Simulation summary

Q: What does r²SCAN molecular dynamics give for one impact of a neutral 25 eV Ar atom on β-Si3N4(0001) with 6.0 NH2 and 6.0 NH per nm², after 4.0 exchanges per nm² of NH2 for F (incident along the normal, on a line that passes 1.43 Å from F 0.2 Å below the top and 1.64 Å from H 0.8 Å below the top, slab at 0 K) (remark: not checked against measurements; one trajectory, not a mean)?
A: The number of substrate bonds left broken is 0.00.

Q: What does r²SCAN molecular dynamics give for one impact of a neutral 50 eV Ar atom on hydroxylated monoclinic HfO2(-111), with 2.3 terminal OH, 2.3 bridging OH and 2.3 H2O per nm² (incident along the normal, aimed at a point 0.1 Å from the highest Hf atom, on a line that passes 1.78 Å from O 1.0 Å below the top and 0.10 Å from Hf 2.1 Å below the top, slab at 0 K) (remark: not checked against measurements; the pseudopotentials make the closest collision's repulsion too high; one trajectory, not a mean)?
A: The number of slab bonds broken and not re-formed between the remaining atoms after relaxation is 0.00 and the number of bonds formed anew between the slab's remaining atoms, relaxed structure is 0.00.

Q: What does r²SCAN molecular dynamics give for one impact of a neutral 25 eV Ar atom on clean MgO(100) (normal incidence, aimed 0.1 Å from the highest atom (O), path passing 0.09 Å from O at the top and 0.10 Å from Mg 2.1 Å below the top, slab at 0 K) (remark: not checked against measurements; one trajectory, not a mean)?
A: The number of substrate bonds left broken is 0.00.

Q: What does r²SCAN molecular dynamics give for one impact of a neutral 75 eV Ar atom on Ru(0001) without adsorbates (normal incidence, aimed at a point 0.1 Å from the middle of the widest gap between the top atoms, trajectory passing 1.46 Å and 1.58 Å from two topmost Ru atoms, slab at 0 K) (remark: not checked against measurements; a longer run might end differently; not converged with the k-mesh; one trajectory, not a mean)?
A: The number of slab bonds broken and not re-formed between the remaining atoms after relaxation is 8 and the number of bonds formed anew between the slab's remaining atoms, relaxed structure is 5.

Q: What does r²SCAN molecular dynamics give for one impact of a neutral 25 eV Kr atom on isolated h-BN monolayer (incident along the normal, aimed at a point 0.1 Å from the highest B atom, on a line that passes 0.10 Å from B at the top and 1.38 Å from N at the top, slab at 0 K) (remark: not checked against measurements; one trajectory, not a mean)?
A: The number of substrate bonds left broken is 0.00.

Q: What does r²SCAN molecular dynamics give for one impact of a neutral 50 eV Ar atom on free sheet of graphene (incident along the normal, on a line that passes 1.10 Å from C at the top and 1.11 Å from C at the top, slab at 0 K) (remark: not checked against measurements; a longer run might end differently; one trajectory, not a mean)?
A: The number of slab bonds broken and not re-formed between the remaining atoms after relaxation is 3 and the number of bonds formed anew between the slab's remaining atoms, relaxed structure is 3.